Cs2HgSe in Fm-3m, No. 225 by PBE+D3(BJ) -> Poisson's ratio (Hill average) 0.274, longitudinal speed of sound in a polycrystal 2.100 km/s, transverse speed of sound in a polycrystal 1.172 km/s, elastic Debye temperature 114.5 K
TaNbV3Mn in R3m by PW91 -> density of states within about 0.2 eV of the Fermi level 0.506 states/eV per atom
Al2InGaO6 in R3, at 6 GPa by MACE-MPA-0+D3(BJ) (machine-learned potential) -> volume 9.6 Å³/atom
Ni2AgCuAl2 in Amm2, No. 38, under biaxial strain of +2.4% in the (001) plane by PBEsol -> volume 15.5 Å³/atom